Simulation summary

Cd at the In position in Mg$_{2}$NbIn (P4/mmm) (1 out of 8) was studied in r2SCAN+SOC (remark: doubtful: it includes the strain energy of another functional's geometry), where its substitution energy equals 0.47 eV.

Within PBEsol, Sc substituting for Hf in HfNbZn2 (P4/mmm) (1 in 8) is found to have a substitution energy of -0.05 eV.

Cd at the Ag position in IrAgCu$_{6}$ (P4/mmm) (1 out of 4) was studied in LDA (remark: doubtful: it includes the strain energy of another functional's geometry), where its substitution energy equals -0.17 eV.

Te at the Se position (6-fold site) in Ba$_{3}$MgY$_{3}$Se$_{8}$ (R$\bar{3}$m) (1 out of 16) was studied in HSE06, where its substitution energy equals 1.12 eV.

Within PBEsol, Ge at the As position in Ca$_{3}$AsClBr$_{2}$ (P4/mmm) (1 out of 4) is found to have a substitution energy of 2.59 eV.

N at the Se position (next to 2 Pd and 1 Sn) in PdSnSe$_{4}$ (C2/m) (1 out of 24) was studied in HSE06+D3(BJ), where its substitution energy equals 3.77 eV.

Nb substituting for Au in A15 Ta3Au (Pm-3n) (1 in 8) was studied in BLYP (remark: doubtful: it includes the strain energy of another functional's geometry), where its substitution energy equals -0.76 eV.

Nb at the Ti position in L12 TiAl$_{3}$ (1 out of 8) was studied in AM05 (remark: doubtful: it includes the strain energy of another functional's geometry), where its substitution energy equals 0.43 eV.

Pb at the Sn position in PtNi$_{5}$Sn$_{2}$ (I4/mmm) (1 out of 8) was studied in HSE06 (remark: doubtful: it includes the strain energy of another functional's geometry), where its substitution energy equals 1.21 eV.

Ti at the vanadium position in NbV$_{2}$Ga$_{2}$ (P4/mbm) (1 out of 12) was studied in PBEsol, where its substitution energy equals -0.54 eV.

Within r2SCAN+D3(BJ)-ATM, Ta substituting for Cu in ilmenite-type CuVO3 (R-3) (1 in 8) (remark: doubtful: it includes the strain energy of another functional's geometry) is found to have a substitution energy of -4.56 eV.

S substituting for N (next to 3 Mo and 3 V) in TiVMo2N4 (P-6m2) (1 in 16) was studied in r2SCAN, where its substitution energy equals 1.67 eV.

Within PBEsol, Au at the Cu position (site 2 of 2) in Cu$_{3}$In (I4/mmm) (1 out of 24) is found to have a substitution energy of -0.19 eV.

Within PBEsol, Ga at the Sn position (site 2 of 2) in CuSn$_{2}$Sb$_{3}$ (Cc) (1 out of 12) is found to have a substitution energy of -0.29 eV.

Within r2SCAN, Se at the P position (site 1 of 3) in Y$_{2}$Co$_{12}$P$_{7}$ (P$\bar{6}$) (1 out of 14) is found to have a substitution energy of 1.71 eV.

Within rev-vdW-DF2, Lu at the Sr position in SrBi$_{2}$O$_{4}$ (C2/m) (1 out of 4) (remark: doubtful: it includes the strain energy of another functional's geometry) is found to have a substitution energy of -0.65 eV.

Bi at the Sn position in SrMgAlSn$_{2}$ (I$\bar{4}$m2) (1 out of 10) was studied in PBEsol, where its substitution energy equals 0.05 eV.

Ga at the Cd position in Mg$_{2}$Ag$_{3}$Cd$_{3}$ (P$\bar{6}$m2) (1 out of 9) was studied in PBEsol (remark: doubtful), where its substitution energy equals 0.04 eV.

Within PBEsol, Pb at the Na position in KNaTa$_{2}$O$_{6}$ (Fm$\bar{3}$m) (1 out of 4) (remark: doubtful) is found to have a substitution energy of 2.13 eV.

Within r2SCAN, Zr at the W position (next to 4 Ag, 4 Al and 4 Cu) in W$_{2}$Ag$_{2}$CuAl$_{3}$ (P4mm) (1 out of 8) is found to have a substitution energy of -1.57 eV.

Within mBEEF, Y at the La position (13-fold site) in Mg$_{4}$La$_{2}$RhAg (Amm2) (1 out of 8) (remark: doubtful: it includes the strain energy of another functional's geometry) is found to have a substitution energy of 0.05 eV.

Within HSE06, Cd at the Ag position in AgCuAu$_{2}$Sn$_{2}$ (C2/m) (1 out of 6) is found to have a substitution energy of 0.05 eV.

Mo at the Cr position in BaCrO$_{4}$ (I4$_{1}$/a) (1 out of 10) was studied in PBEsol, where its substitution energy equals -0.74 eV.

Within TM, I at the S position in V$_{2}$CS (R$\bar{3}$m) (1 out of 7) (remark: doubtful: it includes the strain energy of another functional's geometry) is found to have a substitution energy of 3.07 eV.